wurtzite ZnO (P63mc) by PBE → m_e* 0.14 m₀ [experiment: electron mass 0.27 m_e (wurtzite)]
SnSi5C6 (R3, no. 146) by PBEsol → m_e* 0.38 m₀